HSE gives a neutral Zn-on-Zr antisite in ZrMoZn4 (F-43m) (24-atom cell) a density of states within about 0.4 eV of the Fermi level of 0.493 states/eV per atom. HSE06+D3(BJ) gives a neutral tin-on-hafnium antisite defect (Sn_Hf) (site 2 of 2) in Hf₂TiSnS₈ (P3m1, no. 156) (36-atom cell) a theoretical widest gap near the Fermi level of 1.162 eV and a theoretical gap between filled and empty levels of 1.162 eV. GGA-PBEsol predicts that a neutral calcium vacancy (V_Ca) in CaMg₂Cu₄ (I4/mmm, no. 139) (28-atom cell) has a density of states within about 0.4 eV of the Fermi level of 0.362 states/eV per atom. HSE gives a (110) slab of HfMnIrRh (F4̄3m, no. 216) (8.9 Å film) (remark: doubtful: it includes the strain energy of another functional's geometry) a surface energy of 2.22 J/m2. SevenNet-l3i5 (machine-learned potential) predicts that a sulfur dopant on a tellurium site (S_Te) (site 1 of 4) in Cd₇Se₃Te₄ (R3m, no. 160) (1 in 12) has a substitution energy of -0.28 eV. GGA-PBEsol predicts that a (001) film of TiO2 (about 7 Å thick, with V for the outermost Ti) has an ionization energy of 5.07 eV. GGA-PBEsol gives Al₃PAsSb (C222, no. 21) an energy of formation of -0.34 eV/atom. r²SCAN-L gives NbW₂MoS₈ (Pmm2, no. 25) a density of states within about 0.4 eV of the Fermi level of 0.300 states/eV per atom. r²SCAN+SOC gives a calcium dopant on a hafnium site (Ca_Hf) in HfNi₂Si₂ (I4/mmm, no. 139) (1 in 5) a density of states within about 0.4 eV of the Fermi level of 0.544 states/eV per atom. GGA-PBEsol predicts that a neutral Ni-on-Al antisite in a sheet of Ni5AlSe2 (32-atom cell, from the pure elements) (remark: doubtful) has a defect formation energy of 2.76 eV. TM predicts that a nanosheet of TiSn₃S₇Se (Pm, no. 6) (1 layer) has a theoretical smallest direct gap of 0.899 eV. r²SCAN gives a (110) slab of Sc₂RhPd (P4/mmm, no. 123) (9.0 Å film) a surface energy of 1.44 J/m2. AK13 predicts that LiH₃Si₂O₆ (Fdd2, no. 43) has a mean electron mass of 0.68 m_e. rVV10 predicts that HfSnSe₂Te₂ (P3̄m1, no. 164) has a density of states within about 0.4 eV of the Fermi level of 0.233 states/eV per atom. r²SCAN gives a neutral Sb vacancy in FrMnSb (P4/nmm) (24-atom cell) (remark: doubtful) a net spin moment of the cell of 0.333 μB and a largest spin moment on one atom of 4.572 μB. r²SCAN+SOC predicts that a phosphorus dopant on a nitrogen site (P_N) in Ca₄Sn₂N (I4₁/amd, no. 141) (1 in 4) has a density of states within about 0.4 eV of the Fermi level of 0.460 states/eV per atom.